Calculations on a pair of neutral Ga and Au atoms in vacuum (lowest-energy state found, with respect to the isolated atoms) with scalar-relativistic PBE0 (remark: not checked against measurements) yield an interaction energy (1.4 Å apart) of 29.58 eV, an interaction energy (1.5 Å apart) of 17.54 eV, an interaction energy (1.6 Å apart) of 9.792 eV, an interaction energy (1.8 Å apart) of 1.615 eV, an interaction energy (2 Å apart) of -1.658 eV and an interaction energy (2.2 Å apart) of -2.822 eV.
Calculations on an isolated Mo adatom on Co(0001) with 25% In in the top layer with r²SCAN+rVV10 (remark: not checked against measurements; the adatom is metastable, as it's lower once it enters or rearranges the surface; the added element's arrangement is assumed) yield a hopping diffusion barrier in the easiest direction of 1.011 eV and a barrier for exchange with a surface atom of 1.453 eV.
Calculations on a T-phase (P42/nmc) HfO<sub>2</sub> (001) film with 6 layers of metal ions and vacuum on both sides (bare slab, Miller indices for a 3.6 × 3.6 × 5.2 Å cell) with r²SCAN on r²SCAN+rVV10 geometries (remark: not checked against measurements) yield a surface energy (mean of both faces) of 1.49 J/m², an energy relative to the bulk monoclinic (P21/c) phase of 540.4 meV per cation, an energy of the crystal that it was cut from relative to the bulk monoclinic (P21/c) phase of 147.5 meV per cation and a magnitude of the difference between its faces' vacuum levels of 0.00 eV.
Calculations on Ir(Me-amd)(CO)2 adsorbed on Ir(111) (Me-amd: N,N'-dimethylacetamidinate) with optB88-vdW//rev-vdW-DF2 (remark: the same calculation in rev-vdW-DF2 missed its lab check) yield an adsorption energy (negative if bound) of -3.36 eV and a formation energy (against Ir(s), CH4(g), NH3(g), H2O(g) and H2(g)) of 5.38 eV.
Calculations on As on C's site next to O on C's site in C (Fd-3m) (in its lowest form at each charge) with HSE (remark: the pair may not be bound; a charge isn't stable at this strain) yield a transition level above the valence band top at -2% biaxial strain in the (001) plane in the most favourable orientation (+2/+1) of -0.335 eV and a transition level above the valence band top at +2% biaxial strain in the (001) plane in the most favourable orientation (+2/+1) of -0.021 eV.
Calculations on Ni(CH<sub>3</sub>N(CH<sub>3</sub>)CH<sub>2</sub>C(CH<sub>3</sub>)O)* → Ni* + CH<sub>3</sub>N(CH<sub>3</sub>)CH<sub>2</sub>C(CH<sub>3</sub>)O* on NiAl(110) (mixed Al/Ni termination) with rev-vdW-DF2 (remark: this method puts whole depositions too far uphill) yield a reaction energy (each species adsorbed separately) of 0.29 eV.
With PBEsol + Boltzmann transport, we obtain for Cl adatom on MnP-type PtSi(010), one per surface cell (slab cell with in-plane area A = 134 Å^2) (remark: the same calculation in r2SCAN missed its lab check on pure metals) a diffuseness 1 - p of electron scattering (share of drift momentum lost, 0 if specular) of 0.530, an added resistivity times thickness per surface of a thick film (averaged over current directions) of 15.85 μΩ cm nm, an added resistivity times thickness per surface of a thick film (current along [100]) of 17.36 μΩ cm nm, an added resistivity times thickness per surface of a thick film (current along [001]) of 14.42 μΩ cm nm, a diffuse-scattering cross-section per defect of 31.7 Å² and a rise in resistivity times thickness over the clean surface's, scaled to one defect per nm² of 9.48 μΩ cm nm.
Calculations on an O atom (bonded to 1 In and 2 Ga; 2.79 Å from the defect) at an O vacancy holding one H (charge +1; as H on metal; the missing O was bonded to 2 In, 1 Ga and 1 Zn; nearest metals In at 2.0 Å, In at 2.2 Å, Ga at 2.3 Å, Zn at 2.9 Å and Ga at 3.3 Å) in amorphous mixed oxide of indium, gallium and zinc in the atomic proportions 3:1:2 with r²SCAN (remark: not checked against measurements; a learned potential made the glass; without the cell's charged background, about 0.2 eV higher per unit of positive charge; with the core hole its sign may differ) yield an initial-state O 1s binding-energy shift (relative to its element's mean in the defect-free film) of 0.20 eV and an initial-state O 1s binding-energy shift (relative to the same atom without the defect) of 0.13 eV.
Calculations on a H<sub>i</sub>-Ta<sub>Hf</sub> pair in ordered Hf<sub>0.5</sub>Zr<sub>0.5</sub>O<sub>2</sub> (Pc) (polar orthorhombic phase, Hf and Zr in alternate (001) planes, charge -2, C1 symmetry, local vibrational mode: the highest of 3) with HSE06 at r²SCAN's lattice yield a harmonic wavenumber of 1836 cm-1.
Calculations on an O atom (bonded to 2 In and 2 Zn; 2.56 Å from the defect) at an O vacancy holding two H (charge 0; as two H on metals; the missing O was bonded to 2 In and 1 Ga; nearest metals Ga at 1.7 Å, In at 2.0 Å, In at 2.4 Å, Ga at 3.3 Å and Zn at 3.8 Å) in amorphous InGaZnO4 of low density (4.75 g/cm³) with r²SCAN (remark: such values missed their lab check; a learned potential made the glass) yield a quadrupole coupling C_Q of ¹⁷O of 3.79 MHz and a field-gradient asymmetry η of 0.46.
Calculations on a free-standing 1.98 nm thick (110) film of CuAl2 (I4/mcm) (19 atomic layers, both faces Al-terminated and cut 0.77 Å above the next Cu layer) with PBEsol on rescaled r²SCAN geometries (remark: this method missed its lab check on elements' work functions) yield a work function of 4.39 eV.
With rev-vdW-DF2//r²SCAN+rVV10, we obtain for the removal of one surface atom as SiBr3(g) on Br-covered Si(100) at 13.5 Br atoms/nm², starting from the clean p(2×2) buckled-dimer surface (simulation cell with a 1.18 nm² cross-section parallel to the surface) (remark: not checked against measurements; a rebuilt layer, which a real surface needn't reach; an upper bound) a removal energy (at the easiest site found, with any ligands taken from the surface) of 2.38 eV.
With r²SCAN, we obtain for an In atom (bonded to 5 O and 1 H; to 6 O without the defect; 1.92 Å from the defect) at interstitial H (charge -1; as H on metal; nearest metals Zn at 1.6 Å, In at 1.9 Å, Ga at 2.8 Å, In at 2.9 Å and In at 2.9 Å) in amorphous In-Ga-Zn oxide (In:Ga:Zn = 1:2:1) (remark: such values missed their lab check, which had only other elements; a learned potential made the glass; usually not the lowest form at this charge) a quadrupole coupling C_Q of ¹¹⁵In of 109 MHz and a field-gradient asymmetry η of 0.83.
Calculations on solid Ti(C5Me5)(C3H3N2)Cl2 (C3H3N2 has SMILES c1cn[n-]c1) (molecular crystal, SG P21/c, 4 f.u./primitive cell) with rev-vdW-DF2 yield a density of 1.498 g/cm³ and a lattice constant along the unique axis of 15.993 Å.
With optB88-vdW//rev-vdW-DF2, we obtain for H loss from adsorbed MoO(NH)Cl<sub>3</sub> to give MoONCl<sub>3</sub>* and H* on β-Mo<sub>2</sub>N(001) with Mo/N termination (remark: the same calculation in rev-vdW-DF2 missed its lab check; a much lower path may exist) an activation barrier from the adsorbed reactant of 1.84 eV.
Calculations on the gas-phase dissociative electron attachment e⁻ + GeH3(SiMe3) → GeH3⁻ + SiMe3 with ωB97M-V//ωB97X-D3(BJ) (remark: not checked against measurements) yield a thermochemical threshold energy at 0 K of 1.64 eV.